DFT results

[r2SCAN] LiSrH2F (space group P4mm): theoretical smallest valence-to-conduction band separation at the same k-point = 3.56 eV
[HSE06] rhombohedral ZnAlPS (space group R3m, rhombohedral): theoretical smallest valence-to-conduction band separation at the same k-point = 3.08 eV
[HSE06] CsAl(CO3)2 (space group R-3m): theoretical smallest valence-to-conduction band separation at the same k-point = 5.30 eV, ρ = 3.52 g/cm3, decomposition energy (negative if stable) = 22 meV per atom
[r2SCAN+rVV10] orthorhombic LiBF4 (space group Cmcm, orthorhombic): theoretical smallest valence-to-conduction band separation at the same k-point = 9.98 eV
[HSE06] cubic K2TiBr6 (space group Fm-3m, cubic): theoretical smallest valence-to-conduction band separation at the same k-point = 2.56 eV
[HSE06] rhombohedral KCl2F (space group R3m, rhombohedral): theoretical smallest valence-to-conduction band separation at the same k-point = 4.43 eV, ρ = 1.83 g/cm3, decomposition energy (negative if stable) = 37 meV per atom
[HSE06] rhombohedral CaTiF6 (space group R-3, rhombohedral): theoretical smallest valence-to-conduction band separation at the same k-point = 7.29 eV
[HSE06] trigonal Li2BaSrN2 (space group P-3m1, trigonal): theoretical smallest valence-to-conduction band separation at the same k-point = 1.77 eV
[HSE06] Y2Se2S (space group Immm): theoretical smallest valence-to-conduction band separation at the same k-point = 2.33 eV
[HSE06] rhombohedral Li5AgAs2 (space group R-3m, rhombohedral): theoretical smallest valence-to-conduction band separation at the same k-point = 1.71 eV, ρ = 3.56 g/cm3, decomposition energy (negative if stable) = 36 meV per atom
[HSE06] rock-salt BaO (space group Fm-3m): theoretical smallest valence-to-conduction band separation at the same k-point = 3.27 eV [measured: smallest direct gap 3.98 eV (NaCl type, single crystal, 2 K, direct gap at X point)]
[HSE06] cubic CsRbCl2 (space group Fm-3m, cubic): theoretical smallest valence-to-conduction band separation at the same k-point = 6.59 eV
[HSE06] cubic PtGa2Cl6 (space group Fm-3m, cubic): theoretical smallest valence-to-conduction band separation at the same k-point = 2.57 eV
[HSE06] hexagonal TlYO2 (space group P6_3/mmc, hexagonal): theoretical smallest valence-to-conduction band separation at the same k-point = 2.36 eV, theoretical band gap in the presence of spin-orbit coupling = 2.21 eV, ρ = 8.01 g/cm3, decomposition energy (negative if stable) = 115 meV per atom
[HSE06] BaGa2SnSe6 (space group P1): theoretical smallest valence-to-conduction band separation at the same k-point = 2.52 eV [measured: BaGa2SnSe6 (trigonal, R3): band gap 1.95 eV]
[HSE06] trigonal PrAgBr4 (space group P3, trigonal) (remark: 4f levels left out): theoretical smallest valence-to-conduction band separation at the same k-point = 4.13 eV
[HSE06] monoclinic Ba8Zr3O14 (space group P2/c, monoclinic): theoretical smallest valence-to-conduction band separation at the same k-point = 4.50 eV
[HSE06] trigonal PbBi2MgTe5 (space group P3m1, trigonal): theoretical smallest valence-to-conduction band separation at the same k-point = 1.33 eV
[r2SCAN] monoclinic KSbO2 (space group C2/c, monoclinic): theoretical smallest valence-to-conduction band separation at the same k-point = 2.30 eV
[HSE06] InGaS2 (space group P-1): theoretical smallest valence-to-conduction band separation at the same k-point = 2.64 eV
[HSE06] monoclinic Na2SbAsSe4 (space group C2, monoclinic): theoretical smallest valence-to-conduction band separation at the same k-point = 1.15 eV
[HSE06] orthorhombic CsPdTe2 (space group Cmce, orthorhombic): theoretical smallest valence-to-conduction band separation at the same k-point = 1.31 eV
[HSE06] LiCa3Ag2P3 (space group Amm2): theoretical smallest valence-to-conduction band separation at the same k-point = 1.18 eV
[r2SCAN+rVV10] cubic Sr2HgSn (space group Fm-3m, cubic): theoretical smallest valence-to-conduction band separation at the same k-point = 0.41 eV